Computed values

HSEsol predicts that Zn2Ge2As3P (space group C2) (remark: doubtful: it includes the strain energy of another functional's geometry) has a ΔH_mix relative to ZnGeP2 (I-42d) and ZnGeAs2 (I-42d) of 2.808 meV per atom.